{"formula": "lutetium–rhenium neutral-atom pair in isolation", "case": "lowest electronic state found, relative to the separate atoms", "xc": "scalar-relativistic PBE0", "remark": "not checked against measurements", "interaction energy (0.9 Å apart) [eV]": 435.9, "interaction energy (1 Å apart) [eV]": 256.3}
{"formula": "α-cristobalite SiO2(101) slab terminated by 4.9 single Si–OH groups per nm² of surface", "case": "etch step (*O)3SiF + HF(g) + H2O(g) → (*O)2SiF2 + *OH + H2O(g) (HF breaking the Si-O back bond, with H2O as the proton's relay; biaxially strained by -4%), 1.50 nm² cell", "xc": "r2SCAN+rVV10", "zero-point correction to the activation barrier (from the adsorbed state) [eV]": -0.05, "zero-point correction to the transition-state energy (relative to the separated reactants) [eV]": 0.14, "zero-point correction to the co-adsorption energy of both molecules before reaction [eV]": 0.18, "zero-point correction to the reaction energy (from the separated reactants to the separated products) [eV]": 0.10}
{"formula": "gaseous GaH2(PH3)", "case": "name: dihydrido(phosphine)gallium", "xc": "binary-encounter-Bethe (BEB) theory on G0W0 levels//ωB97X-D3(BJ)", "remark": "not checked against measurements", "electron-impact ionization rate coefficient (Maxwellian electrons, kT = 2 eV) [m³/s]": 9.7e-16, "electron-impact ionization rate coefficient (Maxwellian electrons, kT = 3 eV) [m³/s]": 4.7e-15, "electron-impact ionization rate coefficient (Maxwellian electrons, kT = 5 eV) [m³/s]": 2.1e-14, "electron-impact ionization rate coefficient (Maxwellian electrons, kT = 10 eV) [m³/s]": 8.5e-14}
{"formula": "corundum (alumina)", "case": "Cu interstitial, net spin 0 μB at charge +1 and 1 μB at charge 0", "xc": "DD-r2SCAN", "remark": "one charge is never the lowest (negative U); such values missed their lab check", "vertical photoionization energy (electron release from charge 0) [eV]": 3.43, "vertical emission energy if radiative (hole capture at charge 0) [eV]": 6.71}
{"formula": "interstitial Rh in amorphous TiSi2O6", "case": "charge 0, mean over cells", "xc": "r2SCAN+rVV10 on r2SCAN geometries", "remark": "not checked against measurements; a learned potential made the glass", "barrier to migrate 10 Å from its lowest site [eV]": 1.04}
{"formula": "monoclinic hafnium oxide", "case": "C replacing O neighboring Sr replacing Hf, charge -1, spin 1/2, on the O site with 3 Hf at a mean 2.08 Å, about C1 symmetry, nucleus: Hf with 7 O at 2.04 to 2.23 Å, 3.11 Å from the atom with the most spin", "xc": "HSE06 hybrid DFT", "net spin on the atom (in its Voronoi cell) [electrons]": 0.009, "net s spin on the atom (in its PAW sphere) [electrons]": 0.001, "net p spin on the atom (in its PAW sphere) [electrons]": 0.001, "net d spin on the atom (in its PAW sphere) [electrons]": 0.008}
{"formula": "V_O near the SiO2/Si(111) interface", "case": "2.2 Å into the amorphous SiO2 from interface 2, at a site bonded to 2 Si", "xc": "HSE06 hybrid DFT", "remark": "one site in one model; a metastable level; the carrier is trapped on other atoms nearby; its rebonding leaves an atom further out short of a bond; this method missed its lab check", "transition level above valence band of Si (+2/+1) [eV]": 0.15, "transition level below conduction band of Si (+2/+1) [eV]": 0.97, "transition level above valence band of amorphous SiO2 (+2/+1) [eV]": 3.77, "transition level below conduction band of amorphous SiO2 (+2/+1) [eV]": 3.70}
{"formula": "gallium nitride", "case": "F replacing N neighboring Ge replacing Ga, net spin 0 μB at charge +3 and 1 μB at charge +2", "xc": "HISS", "remark": "one charge is never the lowest (negative U); the pair isn't bound at some charges; this method missed its lab check", "transition level above valence band (+3/+2) [eV]": 1.94, "transition level below conduction band (+3/+2) [eV]": 2.12}
{"formula": "interstitial H near the interface of amorphous Al2O3 on β-Ga2O3(-201)", "case": "0.2 Å into the β-Ga2O3 from interface 1, bonded to 1 O at charge +1, bonded to 3 Al at charge -1", "xc": "TASK", "remark": "one site in one model; includes a wider rearrangement of the stack; not converged with the cell's size; the same calculation in HSE06 missed its lab check", "transition level above valence band of β-Ga2O3 (+1/-1) [eV]": 3.82}
{"formula": "amorphous InGaZnO_x (In/Ga/Zn molar ratio 2/1/2)", "case": "O atom (bonded to 2 Ga and 2 Zn; 2.37 Å from the defect) at interstitial H (charge -1; as H on metal; nearest metals Zn at 1.6 Å, Ga at 1.8 Å, In at 2.8 Å, In at 3.1 Å and In at 3.3 Å)", "xc": "HSE06 on r2SCAN geometries", "remark": "such values missed their lab check; a learned potential made the glass; usually not the lowest form at this charge; the sign means little, as η is near 1", "quadrupole coupling C_Q of ¹⁷O [MHz]": -3.42}
{"formula": "H2O2-induced oxidation in water of the Si–Ge linkage in a Si(OH)3–Ge(GeH3)3 cluster representing SiGe", "case": "3 further explicit waters, etchant at 1 mol/L, multistep oxidation", "xc": "LC-ωPBE-D3(BJ)/SMD//B3LYP-D4", "remark": "this method missed its lab check", "Gibbs energy of the reactant complex relative to the separated reactants (25 °C) [kJ/mol]": 13.8, "Gibbs energy of the intermediate relative to the separated reactants (adduct, 25 °C) [kJ/mol]": 75.3, "Gibbs energy of the second transition state relative to the separated reactants (Ge-O forms, Si-Ge breaks, O-O breaks and H transfer, 25 °C) [kJ/mol]": 103.9, "Gibbs energy of the product complex relative to the separated reactants (25 °C) [kJ/mol]": -437.9}
{"formula": "bare iridium (111) substrate", "case": "band of the bend of SiH bonded to three Ir (the higher in wavenumber of 2 such; one mode per cell) at the reacting site after the step SiH2Cl* → SiH2* + Cl* (earlier: SiH2Cl2 dissociates at its bond to Cl), 1.0 nm² cell", "xc": "r2SCAN+rVV10", "remark": "such values missed their lab check in r2SCAN+rVV10; one H had left the Si atom beforehand, which the equation doesn't show; the product may have lower forms", "harmonic wavenumber [cm-1]": 600}
{"formula": "an extra Ti atom in amorphous ZrB2", "case": "relaxed from the largest voids, mean over sites", "xc": "r2SCAN meta-GGA", "remark": "this method missed its lab check; a learned potential made the glass; some hops end in hardly any well; single hops understate the barrier to diffusion", "barrier of the easiest single hop [eV]": 2.34, "solution energy at the easiest hop's saddle (against bulk Ti) [eV]": 2.33}
{"formula": "gas-phase insertion MoCp2Cl2 + SiCl2 → Mo(SiCl3)Cp2Cl", "xc": "r2SCAN-D4//ωB97X-D3(BJ)", "remark": "the same calculation in ωB97M-V missed its lab check on transition metals' reaction enthalpies", "reaction enthalpy at 298 K [kJ/mol]": -253.1}
{"formula": "ZnF2(110)", "case": "reaction Zn* + 2 F* + 2 CF3COOH(g) → Zn vacancy + Zn(CF3COO)2(g) + 2 HF(g) at a top Zn atom (originally bonded to 5 F), 1.65 nm² cell", "xc": "HSE06-D3(BJ)//r2SCAN+rVV10", "remark": "r2SCAN+rVV10 missed its lab check on which materials etch", "overall reaction energy per atom removed [eV]": 3.11}
{"formula": "cubic diamond (carbon)", "case": "Mg on a lattice site, net spin 3 μB at charge +1 and 2 μB at charge 0", "xc": "HSE06 hybrid DFT", "transition level above valence band (+1/0) [eV]": 1.32, "transition level below conduction band (+1/0) [eV]": 3.98}